{"formula": "sixfold-coordinated site on ScF₃(100)", "case": "ligand transfer F* + AlCl(CH3)2 → Cl* + AlF(CH3)2, which hands Cl to a top Sc atom (originally bonded to 6 F), lateral cell area of 1.62 nm²", "xc": "r2SCAN+rVV10", "transition-state Bader charge of the reacting Sc atom [e]": 2.28, "transition-state Bader charge of the reacting F atom [e]": -0.89, "transition-state Bader charge of the reacting Al atom [e]": 2.49, "transition-state Bader charge of the reacting Cl atom [e]": -0.70}